Calculated properties

| compound | space group | system | method | remark | surface energy [J/m²] |
|---|---|---|---|---|---|
| ullmannite-type IrSbSe | P2_13, #198 | (201) surface plane | r2SCAN+rVV10 | - | 1.7 |
| triclinic Lu8Ge3RuO20 | P1, #1 | (110) surface plane | DFT-r2SCAN | may be polar | 1.1 |
| tetragonal Gd5IrTe4 | I4/m, #87 | (110) surface plane | r2SCAN+rVV10 | - | 0.7 |
| tetragonal LiMgOF | P4/mmm, #123 | (100) surface plane | DFT-r2SCAN | - | 0.3 |
| monoclinic NaCa3AlAs2Se2 | P2_1/c, #14 | (20-3) surface plane | r2SCAN+rVV10 | - | 0.6 |
| trigonal CaLaBiO2F4 | P3m1, #156 | (0001) surface plane | DFT-r2SCAN | may be polar | 0.7 |
| trigonal CsNO2 (caesium nitrite) | P3_121, #152 | (01-11) surface plane | DFT-r2SCAN | - | 0.1 |
| triclinic La5Al3Ti3O18 | P-1, #2 | (121) surface plane | DFT-r2SCAN | - | 1.4 |
| In2TiO5 | Pnma | (101) surface | DFT-r2SCAN | - | 0.9 |
| monoclinic Be2GaGeSiN5 | P2_1, #4 | (100) surface plane | DFT-r2SCAN | - | 2.0 |
| TaPt5Be | P4/mmm | (001) surface | DFT-r2SCAN | - | 1.9 |
| monoclinic PdHfTi2S6 | Cm, #8 | (101) surface plane | DFT-r2SCAN | - | 0.4 |